{"compound": "PrNdO2Cl2", "space_group": "P4mm", "method": "r2SCAN", "5d-projected electron count per Pr site in the occupied bands": 1.3, "occupied Pr 5d band center relative to the valence band maximum [eV]": -1.95, "5d-projected electron count per Nd site in the occupied bands": 1.2, "occupied Nd 5d band center relative to the valence band maximum [eV]": -1.94, "2p-projected electron count per O site in the occupied bands": 4.8, "occupied O 2p band center relative to the valence band maximum [eV]": -1.11}
{"compound": "C16H16CuN4O8", "space_group": "P-1", "method": "r²SCAN+rVV10", "2p-projected electron count per C site in the occupied bands": 2.4, "occupied C 2p band center relative to the valence band maximum [eV]": -6.19, "2p-projected electron count per O site in the occupied bands": 4.8, "occupied O 2p band center relative to the valence band maximum [eV]": -4.57}
{"compound": "ZrSn2Cl8", "space_group": "C2/m", "method": "r²SCAN+rVV10", "4d-projected electron count per Zr site in the occupied bands": 2.4, "5s-projected electron count per Sn site in the occupied bands": 1.9, "occupied Sn 5s band center relative to the valence band maximum [eV]": -4.30, "5p-projected electron count per Sn site in the occupied bands": 1.3, "3p-projected electron count per Cl site in the occupied bands": 5.4, "occupied Cl 3p band center relative to the valence band maximum [eV]": -2.27}
{"compound": "ScZr5Au6", "space_group": "Cm", "method": "r2SCAN", "3d-projected electron count per Sc site in the occupied bands": 1.9, "centre of gravity of the occupied Sc 3d states with respect to the Fermi energy [eV]": -2.68, "4d-projected electron count per Zr site in the occupied bands": 3.1, "centre of gravity of the occupied Zr 4d states with respect to the Fermi energy [eV]": -2.15, "5d-projected electron count per Au site in the occupied bands": 9.5, "centre of gravity of the occupied Au 5d states with respect to the Fermi energy [eV]": -5.32}
{"compound": "Ca5Zn2Sn5", "space_group": "Immm", "method": "r2SCAN", "3d-projected electron count per Zn site in the occupied bands": 10, "centre of gravity of the occupied Zn 3d states with respect to the Fermi energy [eV]": -7.54, "5s-projected electron count per Sn site in the occupied bands": 1.7, "centre of gravity of the occupied Sn 5s states with respect to the Fermi energy [eV]": -7.23, "5p-projected electron count per Sn site in the occupied bands": 3.8, "centre of gravity of the occupied Sn 5p states with respect to the Fermi energy [eV]": -2.03}
{"compound": "AgIn2", "space_group": "Cmmm", "method": "r2SCAN", "4d-projected electron count per Ag site in the occupied bands": 9.8, "centre of gravity of the occupied Ag 4d states with respect to the Fermi energy [eV]": -5.29, "5s-projected electron count per In site in the occupied bands": 1.2, "centre of gravity of the occupied In 5s states with respect to the Fermi energy [eV]": -5.29, "5p-projected electron count per In site in the occupied bands": 2.0, "centre of gravity of the occupied In 5p states with respect to the Fermi energy [eV]": -3.45}
{"compound": "La3Cu6Ga5", "space_group": "Immm", "method": "r2SCAN", "4s-projected electron count per Ga site in the occupied bands": 1.2, "centre of gravity of the occupied Ga 4s states with respect to the Fermi energy [eV]": -6.56, "4p-projected electron count per Ga site in the occupied bands": 2.4, "centre of gravity of the occupied Ga 4p states with respect to the Fermi energy [eV]": -2.56}
{"compound": "Na5AgCl6", "space_group": "C2/m", "method": "r2SCAN", "4d-projected electron count per Ag site in the occupied bands": 9.9, "occupied Ag 4d band center relative to the valence band maximum [eV]": -1.37, "3p-projected electron count per Cl site in the occupied bands": 5.7, "occupied Cl 3p band center relative to the valence band maximum [eV]": -2.21}
{"compound": "NiPt5", "space_group": "P4/mmm", "method": "r2SCAN", "3d-projected electron count per Ni site in the occupied bands": 8.7, "centre of gravity of the occupied Ni 3d states with respect to the Fermi energy [eV]": -2.27, "5d-projected electron count per Pt site in the occupied bands": 8.9, "centre of gravity of the occupied Pt 5d states with respect to the Fermi energy [eV]": -3.43}
{"compound": "Ba2Rh5Sn4", "space_group": "Fmmm", "method": "r2SCAN", "5p-projected electron count per Sn site in the occupied bands": 2.7, "centre of gravity of the occupied Sn 5p states with respect to the Fermi energy [eV]": -3.17}
{"compound": "NP-LaPdSn", "method": "r2SCAN", "5s-projected electron count per Sn site in the occupied bands": 1.3, "centre of gravity of the occupied Sn 5s states with respect to the Fermi energy [eV]": -7.38, "5p-projected electron count per Sn site in the occupied bands": 2.8, "centre of gravity of the occupied Sn 5p states with respect to the Fermi energy [eV]": -2.13}
{"compound": "Sc6AsO12", "space_group": "R-3", "method": "r2SCAN", "3d-projected electron count per Sc site in the occupied bands": 1.2, "centre of gravity of the occupied Sc 3d states with respect to the Fermi energy [eV]": -2.49, "4s-projected electron count per As site in the occupied bands": 0.6, "centre of gravity of the occupied As 4s states with respect to the Fermi energy [eV]": -8.79, "4p-projected electron count per As site in the occupied bands": 1.1, "centre of gravity of the occupied As 4p states with respect to the Fermi energy [eV]": -5.11}